Computed values

## HfSi3C2Ge2 (P3m1)
rev-vdW-DF2 results
theoretical density: 5.935 g/cm^3
average nearest-neighbor distance ⟨d_NN⟩: 2.168 Å
lattice parameter a: 3.099 Å
lattice parameter c: 29.07 Å
mean radius of the first coordination shell around the hafnium site: 2.906 Å